First-principles data

DFT-HSE06 gives K₃GdAs₂S₈ in No. 15 a calculated smallest direct band-gap energy Eg,dir of 2.89 eV.